Simulation summary

DFT-r2SCAN gives triclinic copper sulfide (Cu7S4) (P1, No. 1) a ΔH_f of -0.21 eV/atom.
DFT-r2SCAN gives the (01-11) surface of Sr2SeF2 (P-3m1) a γ_surf of 0.37 J/m2.
DFT-r2SCAN gives the rhombohedral intermetallic Y2Re3Ir (10-17) surface (R-3m, No. 166) a work function of 3.48 eV.
DFT-r2SCAN predicts that cubic intermetallic TaCoZn2 (F-43m, No. 216) has a ΔH_f of -0.01 eV/atom.
DFT-r2SCAN predicts that monoclinic zinc hafnium nitride (ZnHfN2) (C2/m, No. 12) has a ΔH_f of -1.09 eV/atom.
DFT-HSE06 predicts that triclinic SbB3Se6 (P-1, No. 2) has a calculated direct band gap of 2.74 eV and a calculated E_gap with SO coupling of 2.59 eV.
DFT-r2SCAN predicts that tetragonal platinum telluride (Pt5Te4) (I4/m, No. 87) has a G of 35 GPa and a Young modulus of 90 GPa.
DFT-r2SCAN gives rhombohedral Cu2IrLa4Si3HCl (R3m, No. 160) a magnetic moment per atom of 0.00 Bohr magnetons per atom.